Compound  Symmetry  System  Method  Remark  Result
ZrCoZn  P31m  Mn substituting for Co (9-fold site), 1 in 9  r²SCAN  -  lattice constant a 6.883 Å; lattice constant c 3.336 Å; mean distance from the doped site to its 9 nearest neighbours 2.649 Å; change in volume per atom 0.275 %
SrYPb₆  #225  -  HSE06  -  density of states within about 0.4 eV of the Fermi level 0.453 states/eV per atom
In7AlAs3Sb5  P3m1  neutral Al interstitial, 48-atom cell, from the pure elements  r2SCAN+D4  doubtful  formation energy 2.00 eV
MgZn₃Se₃Te  #38  neutral antisite magnesium on the zinc sublattice (next to 2 Se and 2 Te), 32-atom cell  HSE06  -  calculated widest gap near the Fermi level 2.197 eV; calculated gap between filled and empty levels 2.197 eV
LiLa₂RuO₆  #14  neutral oxygen interstitial, 40-atom cell, from the pure elements  vdW-DF2  not the ground state; doubtful: it includes the strain energy of another functional's geometry  formation energy 2.08 eV
MgCdIn4O8  C2/m  neutral O interstitial, 28-atom cell  HSE06  -  calculated widest gap near the Fermi level 2.207 eV; calculated gap between filled and empty levels 2.207 eV
Ti3VO8  P2/m  Cl substituting for O (site 4 of 4), 1 in 32  PBEsol  -  substitution energy 2.63 eV
Ag₂Cr₃TaS₈  #10  neutral sulfur vacancy (next to 2 Ag and 3 Cr), 28-atom cell, from the pure elements  r2SCAN+rVV10  not the ground state; doubtful: it includes the strain energy of another functional's geometry  formation energy 2.64 eV
URhIn  #189  -  PBEsol  -  lattice constant a 7.120 Å; lattice constant c 4.110 Å; density 12.58 g/cm³; mean distance to the nearest neighbour 2.797 Å; shortest distance between two atoms 2.704 Å
half-Heusler TiRhSb  -  -  HSE06  -  calculated smallest direct gap 2.389 eV
Ti₄TaCo₅  #123  -  r²SCAN  -  lattice constant a 3.008 Å; lattice constant c 15.01 Å; density 8.157 g/cm³; mean distance to the nearest neighbour 2.595 Å; shortest distance between two atoms 2.584 Å
CaZr4Zn5  P4/mmm  (101) surface, 13.2 Å film  HSE06  -  calculated band gap 0.00 eV
KCuFCl₂  #140  bromine on the chlorine site, 1 in 12  r²SCAN  -  lattice constant a 7.194 Å; lattice constant c 7.766 Å; mean distance from the doped site to its nearest neighbour 2.378 Å; change in volume per atom 1.355 %
RbKCl4  P-1  -  PBEsol  -  volume 33.1 Å³ per atom
Ni5AlSe2  I4/mmm  sheet, 3 layers  HSE06+D3(BJ)  -  density of states within about 0.2 eV of the Fermi level 0.277 states/eV per atom
PtNi₂B  #63  -  r²SCAN  -  formation energy -0.24 eV per atom
AISe (AgInSe₂)  #156  chlorine on the selenium site (next to 3 Ag and 1 In), 1 in 18  r²SCAN  -  lattice constant a 4.332 Å; lattice constant c 7.045 Å; mean distance from the doped site to its 4 nearest neighbours 2.768 Å; change in volume per atom 0.843 %
MgCdSi₂P₄  #82  bismuth on the cadmium site, 1 in 4  WC  -  calculated gap between filled and empty levels 0.000 eV
Cd₃ZnSSe₃  #6  -  HSE06  -  lattice constant a 6.902 Å; lattice constant b 4.192 Å; lattice constant c 7.335 Å
BaPdAg₂In₄(10-10) surface  #166  6.7 Å film  HSEsol  -  density of states within about 0.2 eV of the Fermi level 0.332 states/eV per atom
Sc₄SiAsS₂  #10  zinc on the silicon site, 1 in 4  HSE06  -  density of states within about 0.4 eV of the Fermi level 0.269 states/eV per atom
copper zinc tin sulphide (Cu₂ZnSnS₄)  #121  beryllium on the tin site, 1 in 4  r²SCAN  -  lattice constant a 5.307 Å; lattice constant c 10.87 Å; mean distance from the doped site to its 4 nearest neighbours 2.146 Å; change in volume per atom -3.399 %
MnFe₂Al  #139  cadmium on the manganese site, 1 in 8  N12  doubtful: the moment doesn't fit the electron count, so bands are partly filled on this k-mesh  calculated gap between filled and empty levels 0.000 eV
PdGa₄Al  #140  neutral antisite gallium on the palladium sublattice, 24-atom cell, from the pure elements  PET-OMAD-S (machine-learned potential)  -  formation energy 2.39 eV